Computed values

At the DFT-PBEsol level, a neutral P antisite on the Ga site (site 1 of 2) in indium gallium aluminum phosphide InGa2AlP4 (Amm2) (periodic cell with 32 atoms) (remark: doubtful) shows a total magnetization of the cell of 0.218 μB and a maximum spin magnetic moment on a single atom of 0.029 μB. At the DFT-r2SCAN level, vanadium replacing Sn in silver tin selenide Ag2SnSe3 (Cm) (1/6 substitution) shows a total magnetization of the cell of 1 μB and a maximum spin magnetic moment on a single atom of 1.175 μB. At the DFT-r2SCAN level, a neutral In antisite on the Mn site in MnIn2GeO6 (R3) (periodic cell with 40 atoms) (remark: doubtful: the moment doesn't fit the electron count, so bands are partly filled on this k-mesh) shows a total magnetization of the cell of 14.99 μB and a maximum spin magnetic moment on a single atom of 4.277 μB. At the TASK level, a neutral Ta vacancy in LaTaN2O (Pmc21) (periodic cell with 40 atoms) shows a total magnetization of the cell of 5.001 μB and a maximum spin magnetic moment on a single atom of 0.849 μB. According to HISS, Eu replacing Sr in strontium calcium nitride SrCaN4 (C2) (1/4 substitution) has a total magnetization of the cell of 7 μB and a maximum spin magnetic moment on a single atom of 6.789 μB. According to AM05, Al substituting for Si in Mg2SnSiN4 (I-4) (under -1.5% of biaxial strain in the (001) plane, 1 in 4) has a total magnetization of the cell of 0.999 μB and a maximum spin magnetic moment on a single atom of 0.096 μB. At the PBEsol+D3 level, Ga replacing Si in Lu2GeSiO7 (Cm) (1/4 substitution) shows a total magnetization of the cell of 0.999 μB and a maximum spin magnetic moment on a single atom of 0.598 μB. At the DFT-r2SCAN level, In replacing Cd (site 1 of 3) in Mg3Cd3Se2Te4 (P3m1) (1/9 substitution) (remark: doubtful: the moment doesn't fit the electron count, so bands are partly filled on this k-mesh) shows a total magnetization of the cell of 0.778 μB and a maximum spin magnetic moment on a single atom of 0.183 μB. According to DFT-PBEsol, Ge replacing As (site 2 of 6) in indium aluminum arsenide InAl2As3 (P3m1) (1/24 substitution) (remark: doubtful: the moment doesn't fit the electron count, so bands are partly filled on this k-mesh) has a total magnetization of the cell of 0.519 μB and a maximum spin magnetic moment on a single atom of 0.040 μB. At the DFT-PBEsol level, N replacing O (site 1 of 3) in cadmium oxide CdO (R3m) (1/12 substitution) (remark: doubtful: the moment doesn't fit the electron count, so bands are partly filled on this k-mesh) shows a total magnetization of the cell of 0.883 μB and a maximum spin magnetic moment on a single atom of 0.405 μB. At the vdW-DF2 level, Au substituting for Zn in Na2CaZn2O4 (C2/m) (1 in 6) shows a total magnetization of the cell of 1 μB and a maximum spin magnetic moment on a single atom of 0.294 μB. According to DFT (LDA), a neutral Bi-on-S antisite in a sheet of Bi2S2Se (35-atom cell) (remark: doubtful) has a total magnetization of the cell of 0.290 μB and a maximum spin magnetic moment on a single atom of 0.037 μB.